DFT results

r²SCAN+U gives Br10 Ce6 Os1 (space group P-1) an average electron effective mass of 38.00 m0.

r2SCAN predicts that RbK3Cr2O8 (space group P-3m1) has an average electron effective mass of 6.90 m0.

r2SCAN predicts that Ag2 Cl1 Se1 (space group P21/c) has an average electron effective mass of 0.88 m0.

r²SCAN+rVV10 predicts that Cl2 Np1 S2 (space group C2/m) has an average electron effective mass of 10.00 m0.

r2SCAN gives Ni1 S14 Si2 Y6 (space group P3) an average electron effective mass of 6.80 m0.

r²SCAN+rVV10 gives C28H20CuN6O8S2 (space group P-1) an average electron effective mass of 47.00 m0.

r²SCAN+rVV10 predicts that BaCu2P2Se6 (space group P-1) has an average electron effective mass of 0.56 m0.

r2SCAN gives Al1 Bi1 O3 (space group P4mm) an average electron effective mass of 0.35 m0.

r²SCAN+rVV10 gives Rb2YbBr4 (space group I4/mmm) an average electron effective mass of 0.38 m0.

r²SCAN+U predicts that La1 O6 Ti1 U1 (space group P-31c) has an average electron effective mass of 9.40 m0.

r2SCAN gives Cu1 F1 Pb1 S1 (space group P4/nmm) an average electron effective mass of 0.63 m0.

r²SCAN+rVV10 gives As1 Sb1 Sr3 (space group Pmmn) an average electron effective mass of 0.55 m0.

r2SCAN gives O3 Si1 Sn1 (space group P2/c) an average electron effective mass of 1.50 m0.

r2SCAN gives Ba1 Cr1 Cs1 H6 (space group P3m1) an average electron effective mass of 1.40 m0.

r²SCAN+U gives Fe1 O9 Rh2 Sr4 (space group P321) an average electron effective mass of 2.10 m0.

r2SCAN predicts that Ba3 O5 Sc2 Te1 (space group P4/mmm) has an average electron effective mass of 0.61 m0.

r2SCAN predicts that Li1 Lu1 S3 Sr1 (space group C2/m) has an average electron effective mass of 0.42 m0.

r²SCAN+U predicts that indium manganite (MnInO3) (space group P21/m) has an average electron effective mass of 0.52 m0.

r2SCAN gives B2 Mg1 S4 (space group P21/c) an average electron effective mass of 1.30 m0.

r2SCAN gives Cs1 F7 Ge1 Rb2 (space group P4/mbm) an average electron effective mass of 0.61 m0.

r2SCAN predicts that BaSm2PtO5 (space group P4/mbm) has an average electron effective mass of 0.85 m0.

r²SCAN+rVV10 predicts that Au1 Bi2 K2 Rb3 (space group R-3m) has an average electron effective mass of 0.18 m0.

r²SCAN+rVV10 gives Dy1 Pm1 S4 Tl2 (space group P2/m) an average electron effective mass of 1.00 m0.

r²SCAN+U gives Cr4 O24 P6 Zn3 (space group P-1) an average electron effective mass of 5.30 m0.